DFT results

Within HSE06 hybrid DFT, Al on Hf's site next to N on O's site in HfZrO4 in Pc (an ordered alloy, in its lowest form at each charge) (remark: the supercell may bias an open shell's anisotropy; not checked against measurements) is found to have a lowest principal value of the elastic dipole (positive if it expands the crystal) (charge +1, Fermi level at the valence band top) of 0.9 eV, a middle principal value of the elastic dipole (positive if it expands the crystal) (charge +1, Fermi level at the valence band top) of 2.0 eV and a highest principal value of the elastic dipole (positive if it expands the crystal) (charge +1, Fermi level at the valence band top) of 4.1 eV.
Within a collision-limit estimate on ωB97M-V//PBE0-D3(BJ), the gas-phase reaction [Sc(OH)3]2 → 2 Sc(OH)3 (remark: not checked against measurements; unsure, as CCSD(T) disagrees) is found to have a log10 of an upper bound on the high-pressure rate constant in s⁻¹ (200 °C) of -10.3, a log10 of an upper bound on the high-pressure rate constant in s⁻¹ (300 °C) of -5.2 and a log10 of an upper bound on the high-pressure rate constant in s⁻¹ (400 °C) of -1.6.
a free-standing (001) film of 12 cation layers cut from polar orthorhombic (Pca21) ZrO2 (polar axis c, with 2 H2O taken up on each face and 1 × (H⁺ taken off on the positive face and H⁺ added on the negative face) per 27 Å² cell) was studied in r2SCAN on r2SCAN+rVV10 geometries (remark: not checked against measurements; sensitive to the arrangement of H), where its vacuum level at the polarization's positive face minus that at its negative face equals 0.92 eV.
gaseous MoCl5(NHMe)⁺ (doublet, cation of: pentachloro(methylamido)molybdenum) was studied in ωB97X-D3(BJ) (remark: the ion is at best metastable), where its Hirshfeld charge on the Mo atom equals 0.77 e, its least positive Hirshfeld charge on one Cl atom equals -0.04 e, its most positive Hirshfeld charge on one Cl atom equals 0.05 e, its Hirshfeld charge on the methylamido ligand equals 0.29 e, its Hirshfeld spin population on the Mo atom equals -0.02 and its lowest Hirshfeld spin population on one Cl atom equals -0.02.
Within r2SCAN-D4//ωB97X-D3(BJ), Br⁺ fragment ion production via e⁻ + SnBr$_2$ → SnBr + Br⁺ + 2e⁻ in the gas phase (remark: not checked against measurements) is found to have a thermochemical threshold energy at 0 K of 15.23 eV.
Within LAK + Landauer transport, the Σ7(321)[$\bar{1}$11] symmetric tilt GB of CsCl-type RuAl with Al replacing Ru (areal solute density 1.0 atoms/nm²) (remark: the same calculation in r2SCAN missed its lab check on pure metals' clean boundaries; may not be converged) is found to have a specific resistance added to the clean boundary's of 0 fΩ m², a specific resistance of 1.18 fΩ m², a mean electron reflection probability of 61.6 % and a Landauer conductance per area of 0.5234 ×10¹⁵ S/m².
a-In-Ga-Zn-O (In:Ga:Zn = 1:2:1) containing an H_i defect was studied in HSE06 + transition-state theory with r2SCAN prefactors (remark: a learned potential made the glass; the activation energy is too high, to judge by measurements), where its standard deviation over samples of the activation energy of the defect's diffusivity (charge +1, 100 to 400 °C) equals 0.18 eV.
Li$_5$Ni$_3$N$_3$ in P$\bar{6}$2m was studied in PBEsol + Boltzmann transport (remark: the same calculation in r2SCAN missed its lab check), where its phonon-limited resistivity at 373 K (along a) equals 73.8 μΩ cm, its phonon-limited resistivity at 373 K (along c) equals 1.49 μΩ cm and its phonon-limited resistivity at 373 K (averaged over directions) equals 4.31 μΩ cm.
Nb7P4 in C2/m (r2SCAN structure, axes b < c < a) was studied in r2SCAN + SOC + Boltzmann transport with a constant relaxation time (remark: the same calculation in r2SCAN missed its lab check on Hall coefficients for a constant mean free path), where its ordinary weak-field Hall coefficient at 295 K (negative if electron-like) (averaged over directions) equals -4.56 ×10⁻¹⁰ m³/C.
An ordered monolayer of the phosphonic acid C12H27O3P (R-PO(OH)2 → RPO3H* + H*, R = dodecyl, H* on a surface anion) on clean α-Al$_2$O$_3$(0001) surface (coverage 2.56 molecules nm⁻², 1 per surface cell) was studied in rev-vdW-DF2 (remark: protons moved, so the layer isn't quite the equation's product; includes a rearrangement of the surface), where its number of gauche bonds in the tails equals 0 per cell, its mean number of bonds to the surface equals 3 per molecule and its mean bond length from the molecule's O to the surface's Al equals 1.82 Å.
Within harmonic transition-state theory on optB88-vdW//rev-vdW-DF2, CCCHCC(a) → CCHCC(a) + C(a) on the ruthenium (10$\bar{1}$1) surface (remark: the same calculation in rev-vdW-DF2 missed its lab check on barriers) is found to have a log10 of the forward rate constant in s⁻¹ (200 °C) of 3.0, a log10 of the forward rate constant in s⁻¹ (300 °C) of 4.7, a log10 of the forward rate constant in s⁻¹ (400 °C) of 6.0 and a log10 of the backward rate constant in s⁻¹ (300 °C, per site at unit coverages) of -1.2.
Ru diffusing by the vacancy mechanism in molybdenum disilicide (MoSi$_2$) in I4/mmm (substitutional on the Mo site, paired with V_Mo) was studied in optB86b-vdW on r2SCAN geometries (remark: the same calculation in r2SCAN missed its lab check; may not be converged with the cell's size; an upper bound), where its activation energy of diffusion at a fixed vacancy concentration equals 5.67 eV.
O trapped at a vacancy of Si in RhSi in Pnma (O next to 2 Si and 1 Rh) was studied in r2SCAN meta-GGA (remark: not checked against measurements), where its binding energy of interstitial O to the vacancy (positive if they attract, without zero-point energy) equals 1.77 eV and its binding energy of interstitial O to the vacancy (positive if they attract, with zero-point energy) equals 1.79 eV.
The N$_\text{i}$–N$_\text{i}$ center in monoclinic hafnia (charge +1, spin 1/2, about C1 symmetry, nucleus: O with 3 Hf at 2.04 to 2.12 Å, 2.53 Å from the atom with the most spin) was studied in DD-PBE0 on HSE06 geometries (remark: this charge is never the stable one; the sign means little, as η is near 1), where its quadrupole coupling eQVzz/h of ¹⁷O equals -0.92 MHz.
the He–Ag pair (neutral atoms, isolated) (lowest-energy state found, with respect to the isolated atoms) was studied in scalar-relativistic LDA (remark: not checked against measurements), where its interaction energy (0.7 Å apart) equals 69.73 eV, its interaction energy (0.8 Å apart) equals 42.80 eV, its interaction energy (0.9 Å apart) equals 26.59 eV, its interaction energy (1 Å apart) equals 16.55 eV, its interaction energy (1.1 Å apart) equals 10.30 eV and its interaction energy (1.2 Å apart) equals 6.429 eV.
Within CCSD(T) with measured sublimation enthalpies and rev-vdW-DF2's formation energy of the solid, the reaction Ti(N(CH3)2)2Cl2(g) + 11/3 Al(CH3)3(g) + 9/2 H2(g) → Al3Ti(s) + 2/3 AlCl3(g) + 2 CH3NCH2(g) + 11 CH4(g) is found to have a reaction enthalpy at 298 K of -4.49 eV.